| Crystal | Symmetry | Method | Calculated minimum direct band gap with spin-orbit coupling [eV] |
|---|---|---|---|
| Sr2PdSn2O8 | C2/m, no. 12 | r2SCAN | 2.43 |